First-principles data

We ran r²SCAN on ScZrZnCd (I4/mmm) and found that its ρ is 6.493 g cm⁻³, its avg. NN distance r_NN is 2.948 Å, its lattice parameter a is 4.747 Å, its lattice parameter c is 14.25 Å and its mean distance d_avg of the 14 nearest atoms from the Sc site is 3.149 Å.
We ran r²SCAN on Ca4PoTe3 (Pm-3m, No. 221) and found that its ρ is 4.719 g cm⁻³, its avg. NN distance r_NN is 3.210 Å, its lattice parameter a is 6.420 Å, its average distance between Po and its 6 nearest neighbours is 3.210 Å and its average distance between Te and its 6 nearest neighbours is 3.210 Å.
Experimentally, unstrained MgSe (cubic) has a density of 4.2 g/cm³. We ran r²SCAN on zincblende magnesium selenide (+1.6% (001) biaxial strain) and found that its ρ is 3.246 g cm⁻³, its avg. NN distance r_NN is 2.580 Å, its shortest Se–neighbor distance in the first coordination shell is 2.580 Å, its distance from selenium to the furthest atom in its first coordination sphere is 2.580 Å and its perpendicular strain ε_⊥ along the (001) normal is -2.263 %.
When Cd3SbBrCl2 (Pm, No. 6) is calculated with HSE06, the ρ is 4.032 g cm⁻³, the avg. NN distance r_NN is 2.649 Å, the lattice parameter a is 7.374 Å, the unit-cell parameter b is 4.654 Å, the lattice parameter c is 7.389 Å and the lattice parameter β (conventional cell) is 97.89 degrees.
In the lab, LiTaO3 (trigonal, R3c) shows a density of 7.45 g/cm³ (single crystal, 298 K). When cubic perovskite lithium metatantalate is calculated with HSE06, the ρ is 6.488 g cm⁻³, the avg. NN distance r_NN is 2.124 Å, the lattice parameter a is 3.923 Å and the mean distance d_avg of the 12 nearest atoms from the Li site is 2.774 Å.
When TaMo2AlB8 (P6/mmm, No. 191) is calculated with r²SCAN, the ρ is 7.626 g cm⁻³, the avg. NN distance r_NN is 1.954 Å, the lattice parameter a is 3.040 Å, the lattice parameter c is 13.23 Å and the mean distance d_avg of the 12 nearest atoms from the Mo site is 2.438 Å.
We ran HSE06 on PbCaF4 (I4_1/amd, No. 141) and found that its ρ is 5.747 g cm⁻³, its avg. NN distance r_NN is 2.434 Å, its lattice parameter a is 5.741 Å, its lattice parameter c is 11.33 Å and its mean distance d_avg of the 8 nearest atoms from the Pb site is 2.542 Å.
We ran r²SCAN on CrAu4 (I4/m) (remark: not the ground state) and found that its ρ is 16.29 g cm⁻³, its avg. NN distance r_NN is 2.868 Å, its lattice parameter a is 6.477 Å, its lattice parameter c is 4.083 Å and its mean distance d_avg of the 12 nearest atoms from the Cr site is 2.886 Å.
When SiGe8C (R3m) is calculated with r²SCAN, the ρ is 5.057 g cm⁻³, the avg. NN distance r_NN is 2.303 Å, the lattice parameter a is 3.864 Å, the lattice parameter c is 47.33 Å and the mean distance d_avg of the 4 nearest atoms from the Si site is 2.380 Å.
We ran r²SCAN on RuIr3 (Pm-3m, No. 221) and found that its ρ is 20.07 g cm⁻³, its avg. NN distance r_NN is 2.706 Å, its lattice parameter a is 3.827 Å and its minimum distance from Ru to any other atom is 2.706 Å.
When K2BaCd2O4 (C2/m, No. 12) is calculated with HSE06, the ρ is 4.633 g cm⁻³, the avg. NN distance r_NN is 2.313 Å, the lattice parameter a is 12.71 Å, the unit-cell parameter b is 3.836 Å, the lattice parameter c is 9.301 Å and the lattice parameter β (conventional cell) is 127.1 degrees.
When Hf3TaPd2Si4 (Cm, No. 8) is calculated with r²SCAN, the ρ is 10.76 g cm⁻³, the avg. NN distance r_NN is 2.511 Å, the lattice parameter a is 8.808 Å, the unit-cell parameter b is 5.325 Å, the lattice parameter c is 7.597 Å and the lattice parameter β (conventional cell) is 115.6 degrees.
When Ti6IrBi (Pm-3, No. 200) (+1% (001) biaxial strain) is calculated with r²SCAN, the ρ is 8.345 g cm⁻³, the avg. NN distance r_NN is 2.526 Å, the shortest Ti–neighbor distance in the first coordination shell is 2.386 Å, the distance from titanium to the furthest atom in its first coordination sphere is 2.437 Å and the perpendicular strain ε_⊥ along the (001) normal is -0.761 %.
When EuLiSF (P4/nmm, No. 129) is calculated with PBEsol, the ρ is 5.321 g cm⁻³, the avg. NN distance r_NN is 2.435 Å, the lattice parameter a is 3.881 Å, the lattice parameter c is 8.703 Å and the mean distance d_avg of the 8 nearest atoms from the Li site is 2.585 Å.
We ran r²SCAN on Sr2RuHgO6 (C2/m, No. 12) and found that its ρ is 6.847 g cm⁻³, its avg. NN distance r_NN is 2.064 Å, its lattice parameter a is 9.992 Å, its unit-cell parameter b is 5.634 Å, its lattice parameter c is 5.801 Å and its lattice parameter β (conventional cell) is 121.7 degrees.
We ran r²SCAN on Zn2CdAl3Bi3Te3 (Cm, No. 8) and found that its ρ is 5.873 g cm⁻³, its avg. NN distance r_NN is 2.700 Å, its lattice parameter a is 7.730 Å, its unit-cell parameter b is 13.39 Å, its lattice parameter c is 7.724 Å and its lattice parameter β (conventional cell) is 109.5 degrees.
When Si4C3Ge (P-43m, No. 215) (-1.5% (001) biaxial strain) is calculated with r²SCAN, the ρ is 3.699 g cm⁻³, the avg. NN distance r_NN is 1.980 Å, the shortest Ge–neighbor distance in the first coordination shell is 2.185 Å, the distance from germanium to the furthest atom in its first coordination sphere is 2.185 Å and the perpendicular strain ε_⊥ along the (001) normal is 1.020 %.
We ran r²SCAN+rVV10 on Ge4F4I3Br (Cm, No. 8) and found that its ρ is 4.642 g cm⁻³, its avg. NN distance r_NN is 2.160 Å, its lattice parameter a is 8.598 Å, its unit-cell parameter b is 8.017 Å, its lattice parameter c is 9.600 Å and its lattice parameter β (conventional cell) is 116.6 degrees.
When WV3N4 (Pmm2) is calculated with r²SCAN, the ρ is 9.121 g cm⁻³, the avg. NN distance r_NN is 2.079 Å, the lattice parameter a is 2.778 Å, the unit-cell parameter b is 5.365 Å, the lattice parameter c is 4.797 Å and the mean distance d_avg of the 6 nearest atoms from the V site is 2.083 Å.
We ran r²SCAN on Al3BAs3Sb (P3m1, No. 156) and found that its ρ is 4.104 g cm⁻³, its avg. NN distance r_NN is 2.389 Å, its lattice parameter a is 3.943 Å, its lattice parameter c is 13.17 Å and its mean distance d_avg of the 4 nearest atoms from the As site is 2.423 Å.
Measurements on Cs2ZrBr6 (Fm-3m) find a = 10.91 Å (K2PtCl6 type). We ran r²SCAN+rVV10 on vacancy-ordered double perovskite cesium hexabromozirconate and found that its ρ is 4.431 g cm⁻³, its avg. NN distance r_NN is 2.895 Å, its lattice parameter a is 10.78 Å and its average distance between Cs and its 9 nearest neighbours is 3.813 Å.
In experiments on unstrained Ni3Si (Pm-3m), the density is 7.91 g/cm³ (X-ray). We ran r²SCAN on trinickel silicide (Pm-3m, No. 221) ([110] axis strained uniaxially by +1%) and found that its ρ is 8.117 g cm⁻³, its avg. NN distance r_NN is 2.448 Å, its shortest Ni–neighbor distance in the first coordination shell is 2.448 Å, its distance from nickel to the furthest atom in its first coordination sphere is 2.474 Å and its mean lateral strain ε_lat is -0.279 %.
We ran r²SCAN on HfOsIrAl (F-43m, No. 216) and found that its ρ is 15.91 g cm⁻³, its avg. NN distance r_NN is 2.711 Å, its lattice parameter a is 6.261 Å and its mean distance d_avg of the 8 nearest atoms from the Hf site is 2.711 Å.
As measured, HfF4 (monoclinic, C2/c) has a density of 7.13 g/cm³. When hafnium fluoride (Fdd2, No. 43) is calculated with PBEsol, the ρ is 5.660 g cm⁻³, the lattice parameter a is 9.507 Å and the mean distance d_avg of the 6 nearest atoms from the Hf site is 2.026 Å.
When Li2ZnPbO4 (I-42m) is calculated with HSE06, the ρ is 5.917 g cm⁻³, the avg. NN distance r_NN is 1.990 Å, the lattice parameter a is 4.701 Å, the lattice parameter c is 8.903 Å and the mean distance d_avg of the 4 nearest atoms from the Zn site is 1.981 Å.
We ran r²SCAN on ordered Zn0.25Mg0.75Se0.25S0.75 (Pmm2, No. 25) and found that its ρ is 2.862 g cm⁻³, its avg. NN distance r_NN is 2.411 Å, its lattice parameter a is 4.010 Å, its unit-cell parameter b is 7.986 Å, its lattice parameter c is 5.678 Å and its average distance between S and its 4 nearest neighbours is 2.436 Å.
When W3NbC4 (Amm2, No. 38) is calculated with r²SCAN, the ρ is 13.46 g cm⁻³, the avg. NN distance r_NN is 2.187 Å, the lattice parameter a is 2.940 Å, the unit-cell parameter b is 5.694 Å, the lattice parameter c is 10.21 Å and the mean distance d_avg of the 6 nearest atoms from the Nb site is 2.255 Å.
We ran r²SCAN on ordered ZrIn0.5Ga0.5 (P4/mmm, No. 123) and found that its ρ is 7.519 g cm⁻³, its avg. NN distance r_NN is 2.958 Å, its lattice parameter a is 3.084 Å, its lattice parameter c is 8.522 Å and its mean distance d_avg of the 12 nearest atoms from the Zr site is 3.063 Å.
We ran r²SCAN on InGa2SbAs2 (Cm) and found that its ρ is 5.482 g cm⁻³, its avg. NN distance r_NN is 2.517 Å, its lattice parameter a is 13.94 Å, its unit-cell parameter b is 4.217 Å, its lattice parameter c is 5.985 Å and its lattice parameter β (conventional cell) is 115.1 degrees.
When La2Zn2AlGa (Cm) is calculated with r²SCAN, the ρ is 6.153 g cm⁻³, the avg. NN distance r_NN is 2.804 Å, the lattice parameter a is 10.79 Å, the unit-cell parameter b is 4.651 Å, the lattice parameter c is 7.602 Å and the lattice parameter β (conventional cell) is 134.4 degrees.
When SrCaPt2Cd (Imm2) is calculated with r²SCAN, the ρ is 8.864 g cm⁻³, the avg. NN distance r_NN is 2.872 Å, the lattice parameter a is 4.479 Å, the unit-cell parameter b is 5.937 Å, the lattice parameter c is 8.881 Å and the mean distance d_avg of the 4 nearest atoms from the Cd site is 2.770 Å.
When CoRh3As4 (Pm) is calculated with r²SCAN, the ρ is 9.224 g cm⁻³, the avg. NN distance r_NN is 2.392 Å, the lattice parameter a is 5.586 Å, the unit-cell parameter b is 3.569 Å, the lattice parameter c is 6.027 Å and the lattice parameter β (conventional cell) is 90.05 degrees.